DFT results

Compound  Case  Functional  Remark  Oxygen-17 quadrupolar coupling C_Q [MHz]
low-density amorphous InGaZnO₄ (5.53 g/cm³)  O atom (bonded to 1 In, 1 Ga and 1 Zn; 2.89 Å from the defect) at interstitial H (charge -1; as a hydroxyl; nearest metals Ga at 2.4 Å, Ga at 2.5 Å, Zn at 2.5 Å, Zn at 2.7 Å and In at 2.9 Å)  HSE06 on r2SCAN geometries  such values missed their lab check; a learned potential made the glass; metals trap two of the electrons, and in HSE06 such forms are almost never as stable as charge +1; includes a lasting rearrangement of the glass  4.24